Calculated properties

DFT (PBEsol) run on Ag [Fm-3m], Pt_Ag at the 1/2⟨110⟩ edge dislocation, Burgers vector b = 1/2⟨110⟩, ξ = ⟨112⟩, glide on (111), linear defect density of 1 per 9.9 Å finished: shortest interatomic distance to Pt at the core = 2.77 Å, Löwdin atomic charge of Pt at the dislocation core = -0.27 e, lowest-energy site to core center distance = 6.4 Å, excess Voronoi cell volume at its preferred segregation site in the solute-free core = -2.1 %